Simulation summary

Task: estimate the rev-vdW-DF2 result for the band of the skeletal bend at Hf bonded to F and six O (mixed with the W-O stretch of O bonded to three Hf and W; the highest in wavenumber of 4 such; one mode per cell) at the reacting site after the step O-H* + WF6 → O-WF5* + HF on hydroxylated m-HfO2(-111) with 2.3 terminal and 2.3 bridging OH groups per nm² (A_cell = 1.3 nm²) (remark: such values missed their lab check in r2SCAN+rVV10; the product may have lower forms).
Answer: harmonic frequency ω 593 cm^-1

Task: estimate the LAK on r2SCAN geometries result for a Zn atom (neighbours O at 1.95, 1.98 and 2.01 Å; H at 1.78 and 1.86 Å; nearest metal Zn at 2.94 Å; 1.78 Å from the defect) at an O vacancy holding two H (charge +1; as two H on metals; the missing O was bonded to 1 In and 3 Zn; nearest metals Zn at 1.9 Å, Zn at 2.1 Å, Zn at 2.2 Å, In at 2.4 Å and Zn at 3.0 Å) in amorphous In-Zn oxide (In:Zn = 1:3) (remark: a learned potential made the glass; the structure isn't a minimum in HSE06; this form is never the stable one in HSE06).
Answer: s-orbital spin population in the atom's PAW sphere -0.007 electrons, p spin population ρ_p inside the atom's PAW sphere -0.008 electrons and local d spin magnetization in the PAW sphere 0.065 electrons

Task: estimate the r2SCAN+rVV10 result for cubic rocksalt (B1) AlN with 37.5% scandium substitution on the cation sublattice (no applied stress, one SQS realization with cell contents Al30Sc18N48).
Answer: volume per cation site 18.96 Å3

Task: estimate the a collision-limit estimate on ωB97M(2)//PBE0-D3(BJ) result for the gas-phase reaction Zn(OSiMe3)2 → Zn(OSiMe3) + OSiMe3 (remark: not checked against measurements).
Answer: log10 of the upper limit to the high-pressure-limit rate constant (s⁻¹) at 200 °C -28.9, log10 of the upper limit to the high-pressure-limit rate constant (s⁻¹) at 300 °C -20.4 and log10 of the upper limit to the high-pressure-limit rate constant (s⁻¹) at 400 °C -14.5

Q: What does r²SCAN give for Pca2₁ ZrO2 with 6.25% Ga on cation sites, compensated by vacancies on 1.56% of O sites ((111) film, +1% biaxial strain, one Zr30Ga2O63 SQS) (remark: not checked against measurements)?
A: The tr(ε^S)/3 (static, relative) is 28.9, the static dielectric constant normal to the film at fixed strain is 30.4, the ε_∞ (mean) is 4.95, the long-axis (a) static dielectric constant, strain-clamped is 21.7, the static dielectric constant along b at fixed strain is 30.2 and the static dielectric tensor component ε_33 at fixed strain, with 3 along the polar axis c is 34.8.

Q: What does PBE0-D3(BJ)//ωB97X-D3(BJ) give for gaseous Co(SiH3)(CO)3 (name: tricarbonyl(silyl)cobalt) (remark: not checked against measurements; the double hybrid and the other functionals disagree)?
A: The ionization energy without geometry relaxation is 8.06 eV, the IP_ad is 7.35 eV, the electron affinity (vertical) is 1.06 eV, the adiabatic electron affinity E_ea is 2.23 eV and the first VDE of the corresponding monoanion is 2.88 eV.

Q: What does HSE06 on r2SCAN+rVV10 geometries give for antipolar orthorhombic (Pbca) HfO2 with Al on 6.25% of the cation sites and compensating vacancies on 1.56% of the O sites (clamped to the polar phase's (111) plane at -2% biaxial strain, in its own lowest orientation, one quasi-random Hf30Al2O63 cell) (remark: not checked against measurements; the polar phase is strongly distorted)?
A: The energy relative to the polar o-phase (Pca2_1) film is 16.2 meV per formula unit.

Q: What does HSE06-D3(BJ)//r2SCAN+rVV10 give for the etch step (*Si)2GeCl2 + HCl(g) → (*Si)GeCl3 + *SiH (HCl breaking the Ge-Si back bond; once the site has reacted with 1 Cl2) on Si0.5Ge0.5(100)-(2×1), with one Cl on each dimer atom (at a site where one Ge atom starts bonded to Cl at 2.14, Cl at 2.24, Si at 2.37, Si at 2.46 Å, 1.22 nm² cell) (remark: r2SCAN+rVV10 missed its lab check on barriers; includes the strain of a crowded layer; one random arrangement of the alloy)?
A: The activation barrier relative to the adsorbed state is 1.52 eV, the transition-state energy relative to the separated reactants is 1.33 eV, the E_a,rev is 2.10 eV and the overall barrier height, max(E_j − E_i) for state j after state i is 1.52 eV.